Calculated properties

Compound & System & Functional & Remark & Bader charge of the Se atom in charge state +2 [e] & Bader charge of the Se atom in charge state +1 [e] & Bader charge of the Se atom in charge state 0 [e] \\
\hline
C40 MoSi₂ & selenium atom occupying a silicon lattice site (Se_Si) & r2SCAN & may be far off, from a poor partition & -0.67 & -0.62 & -0.57 \\